Calculated properties

amorphous In-Ga-Zn oxide (In:Ga:Zn = 1:1:2), Zn atom (with a share of the trapped electrons; neighbours O at 1.94, 2.02 and 2.02 Å; nearest metal In at 2.66 Å; 1.62 Å from the defect) at an O vacancy (charge 0; the missing O was bonded to 1 In, 1 Ga and 2 Zn; nearest metals Zn at 1.6 Å, In at 1.9 Å, Zn at 2.3 Å, Ga at 2.5 Å and Zn at 3.2 Å) by HSE06 on r2SCAN geometries (remark: such values missed their lab check; a learned potential made the glass; it may ionize in a larger cell; includes a lasting rearrangement of the glass; the sign means little, as η is near 1) => C_Q(⁶⁷Zn) -14.8 MHz, quadrupolar asymmetry parameter η<sub>Q</sub> 0.94
Mo(110)/a-Al<sub>2</sub>O<sub>3</sub>/Mo(110) MIM structure with 6.2 added oxygen atoms per nm², O atom (bonded to 3 Al at 1.77 to 1.87 Å; 4.7 Å into the amorphous Al2O3 from the electrode's outer plane) in a stack by r2SCAN ΔSCF (remark: atoms' shifts narrowly missed their lab check; one small model of the interface; the stack has a lower, rebuilt form; the shift's zero is unsure by a few tenths of an eV) => O 1s peak shift toward higher binding energy from the average position in a-Al<sub>2</sub>O<sub>3</sub> at 3 to 5.5 Å from the metal surface 0.10 eV
bare AlN(10-10), band of the antisymmetric Al-N stretch of N bonded to two Al and Mo (mixed with the skeletal bend at Mo bonded to Cl, N and two O; one mode per cell) at the reacting site after the step MoO2Cl2 → MoO2Cl* + Cl*, 0.9 nm² cell by r2SCAN+rVV10 (remark: the product may have lower forms) => avg. bond length (stretching bonds) 1.891 Å, bond-parallel Cartesian force constant k<sub>∥</sub> between the two bonded atoms 8.4 eV/Å², participation of the named motion in the band 59 %
Ba-substituted polar orthorhombic Hf<sub>0.5</sub>Zr<sub>0.5</sub>O<sub>2</sub> with Ba on 3.12% of cation sites and 1.56% of the O sites vacant to compensate it, single-domain (111) epitaxial film at -1% in-plane biaxial strain, single Zr<sub>16</sub>Hf<sub>15</sub>BaO<sub>63</sub> SQS, 1 ∥ long axis, 3 ∥ polarization defined relative to the fluorite phase by DFT-r2SCAN (remark: not checked against measurements) => C11 379 GPa, C22 372 GPa, C33 373 GPa, C23 123 GPa, C13 114 GPa, C12 144 GPa
Ir (Fm-3m), freestanding (111) thin film (t = 3.11 nm), 14-monolayer film, J ∥ [1-21], 300 K by PBEsol on rescaled r2SCAN geometries (remark: not checked against measurements) => width-normalised Sharvin conductance G<sub>Sh</sub>/W 67.7 G₀/nm, ballistic electrical conductance divided by cross-section area 1.69 ×10¹⁵ S/m², (G<sub>bal</sub>/A)/(G<sub>bal</sub>/A)_bulk 0.837, conductivity ratio σ/σ<sub>bulk</sub> assuming equal, constant relaxation times 0.730
Zr<sub>5</sub>Sb<sub>3</sub>S (P6<sub>3</sub>/mcm), at the r2SCAN equilibrium geometry by LAK + Boltzmann transport with a constant mean free path (remark: the same calculation in r2SCAN missed its lab check; a component's sign depends on the scattering that is assumed; so anisotropic that a polycrystal's value can lie far from the mean) => ordinary low-field Hall coefficient R<sub>H</sub> for B ∥ a at 295 K (negative for electrons) 2.32 ×10⁻¹⁰ m³/C, 295 K low-field ordinary Hall coefficient (B along c, electrons negative, holes positive) 17.9 ×10⁻¹⁰ m³/C, orientationally averaged weak-field ordinary Hall coefficient at 295 K 7.52 ×10⁻¹⁰ m³/C
TiB<sub>2</sub> (P6/mmm), interstitial Co diffusion by DFT-r2SCAN (remark: not checked against measurements; may not be converged with the cell's size) => transition-state solution energy of Co, highest saddle, vs. elemental bulk Co 7.41 eV
vacant N site near the interface of SiO<sub>2</sub> on both polar faces of GaN, 5.9 Å deep in GaN from interface 2, the N-polar (000-1) face of GaN in contact with SiO<sub>2</sub>, 4-fold Ga coordinated by DFT-HSE06 (remark: one site in one model; not converged with the cell's size; an unsure charge correction; this method missed its lab check) => energy of the +3/+1 transition level relative to the valence-band edge of GaN 0.56 eV, E<sub>CBM</sub>(GaN) − ε(+3/+1) 2.65 eV, (+3/+1) charge transition level above the a-SiO<sub>2</sub> VBM 1.64 eV, trap level (+3/+1) below E<sub>C</sub> of a-SiO<sub>2</sub> 5.84 eV
combined attack of HF and H<sub>3</sub>O⁺ on GeH<sub>3</sub>-OH with Ge–O bond breaking in aqueous medium, associative route in 1 M pre-associated etchant with 3 extra explicit solvent waters by PBE0-D3(BJ)/SMD//B3LYP-D4 (remark: this method missed its lab check; rough, as its top isn't a saddle) => ΔG‡(25 °C, largest rise from reactants or any earlier minimum) 17.9 kJ/mol, log₁₀(k<sub>TST</sub>/s⁻¹) per bond (25 °C, [preassociated etchant] = 1 M) 9.7
the reaction C2H5* → C2H4* + H* on W(110) by optB88-vdW//rev-vdW-DF2 (remark: the same calculation in rev-vdW-DF2 missed its lab check) => forward barrier E<sub>a</sub>,fwd, referenced to the adsorbed reactant 0.31 eV
bare C54-TiSi2(001), surface Si atom (bonded to 3 Si and 4 Ti, and to C of the adsorbate; 0.1 Å above the adsorbate-free surface's top heavy atom; one of 2 alike) beside intact adsorbed C2H4, coverage 0.64 per nm² by RPBE ΔSCF on r2SCAN+rVV10 geometries (remark: its lab check passed, but had no case like this; the thin slab distorts; the surface is metastable, as it has a lower form) => Si 2p3/2 binding energy (referenced to the Fermi level, calibrated to one measured line) 99.38 eV, E<sub>B</sub>(Si 2p3/2) − E<sub>B</sub>(substrate Si 2p3/2) 0.30 eV
gaseous InCl2(OMe2), name: dichloro(dimethyl ether)indium by ωB97M-V//ωB97X-D3(BJ) (remark: not checked against measurements) => adiabatic IP 6.90 eV